Calculated properties

MACE-MPA-0 (machine-learned potential) run on MgZnO2 (Ima2) finished: E_form = -2.16 eV atom⁻¹
DFT-PBE run on C5Si4V (No. 44) (remark: doubtful: it includes the strain energy of another functional's geometry) finished: E_form = -0.08 eV atom⁻¹
DFT-PBEsol run on InGa3AlP5 (R3m) finished: E_form = -0.38 eV atom⁻¹
DFT-PBEsol run on AgCu2Ni (No. 99) finished: E_form = 0.11 eV atom⁻¹
MACE-MPA-0 (machine-learned potential) run on GeSe3Sr (No. 155) finished: E_form = -0.68 eV atom⁻¹
DFT-r2SCAN run on O6Si2Zr (No. 5) (remark: doubtful: it includes the strain energy of another functional's geometry) finished: E_form = -3.18 eV atom⁻¹
SCAN run on BiFe2O6Ru (No. 146) (remark: doubtful: it includes the strain energy of another functional's geometry) finished: E_form = -1.33 eV atom⁻¹
DFT-PBEsol run on Al2BiO6Sc (No. 121) finished: E_form = -2.65 eV atom⁻¹
PET-OMat-S (machine-learned potential) run on AuScTe2 (No. 164) finished: E_form = -0.68 eV atom⁻¹
DFT (LDA) run on InPS4 (No. 82) finished: E_form = -0.47 eV atom⁻¹
DFT-PBEsol run on Ba2Se3Te3Ti2 (No. 187) finished: E_form = -1.30 eV atom⁻¹
DFT (LDA) run on CoRu (No. 65) finished: E_form = 0.44 eV atom⁻¹
DFT (LDA) run on orthorhombic GeN2Zn (No. 33) (remark: doubtful: it includes the strain energy of another functional's geometry) finished: E_form = -0.46 eV atom⁻¹
SCAN run on CdPbSTe (No. 160) (remark: doubtful: it includes the strain energy of another functional's geometry) finished: E_form = -0.45 eV atom⁻¹
SevenNet-l3i5 (machine-learned potential) run on MoNi (No. 123) finished: E_form = -0.02 eV atom⁻¹
PBE+D3 run on Al7BP8 (No. 160) finished: E_form = -0.51 eV atom⁻¹